MgCu2GeTe4 in I-42m, temperature: 900, bands: hse06, carriers: holes, doping: 19
functional: strained cells' stresses (r2SCAN)
longitudinal modulus, as AMSET was given it: 79 GPa